Within HSE06, the (110) surface of MgHN in Ama2 (5.3 Å film) is found to have an extent of the slab's atomic coordinates along the surface normal of 5.248 Å and a shortest nearest-neighbor distance of 1.026 Å.